First-principles data

formula	space group	theory	remark	result
tetragonal UHfN<sub>2</sub>	P4/mmm, #123	LDA (VWN)	doubtful: it includes the strain energy of another functional's geometry	energy of mixing from UN and HfN in the Fm-3m structure -17.17 meV/atom
HfU3N4	Pm-3m	LDA	-	energy of mixing from UN and HfN in the Fm-3m structure -6.559 meV/atom; Poisson's ratio (Hill average) 0.321; longitudinal speed of sound in a polycrystal 5.204 km/s; transverse speed of sound in a polycrystal 2.670 km/s; elastic Debye temperature 378.3 K